Calculated properties

Task: estimate the DFT-r2SCAN result for Al3CaK3Mg5P8 (space group P1, #1).
Answer: bulk modulus 49 GPa

Task: estimate the r2SCAN, harmonic result for S15Zn16 (space group I-43m, #217).
Answer: lowest optical phonon at Γ (negative if imaginary) by r2SCAN 32 cm⁻¹, highest phonon at Γ without the LO shift by r2SCAN 344 cm⁻¹, lowest phonon among the waves that double the cell (negative if imaginary) by r2SCAN 24 cm⁻¹, most imaginary phonon (negative, or 0 if there is none) by r2SCAN 0 cm⁻¹, top of the phonon spectrum by r2SCAN 345 cm⁻¹ and mean phonon frequency by r2SCAN 209 cm⁻¹

Task: estimate the r2SCAN+rVV10 result for K2MoO4 (space group C2/m, #12).
Answer: calculated band gap 4.78 eV

Task: estimate the r2SCAN+rVV10 result for the AsNb3S3 (11-20) surface (space group P6_3/m, #176).
Answer: work function 4.90 eV

Task: estimate the DFT-r2SCAN result for the (100) surface of MgTi3N (space group Pm-3m).
Answer: adsorption energy of whole H2O in r2SCAN -0.80 eV

Q: What does DFT-r2SCAN give for the neutral S vacancy in Ca3S6Y2 (space group C2/m, #12) (μ_S at the S-rich limit)?
A: The defect formation energy is 5.16 eV.

Task: estimate the DFT-r2SCAN result for CdMgS2 (space group I-42d, #122).
Answer: energy of formation -1.23 eV per atom

Q: What does DFT-r2SCAN give for Mg2ZnO3 (space group Cmcm) (remark: or more)?
A: The hole mass in the heaviest direction is 50 mₑ.

Q: What does DFT-r2SCAN give for the C18InSi17Ta36 (0001) surface (space group P-6m2, #187)?
A: The surface energy is 2.65 J/m².

Task: estimate the DFT-r2SCAN result for Al3Ge4Ru8Si3 (space group P4/nmm, #129).
Answer: energy of formation -0.57 eV per atom

Measurements on CSi (phase not stated) find a density of 3.21 g/cm³ (platelets) and a cohesive energy of 295 kcal/mol.
Q: What does DFT-r2SCAN give for CSi (space group Aem2, #39)?
A: The density is 3.03 g/cm³, the energy above competing phases is 184 meV/atom and the cohesive energy is 6.26 eV/atom.

Task: estimate the DFT-r2SCAN result for the Hf2N3Sc (10-12) surface (space group P-3m1, #164) (remark: on (10−12), O next to Sc, H to N).
Answer: energy of H2O's fragments side by side in r2SCAN -0.78 eV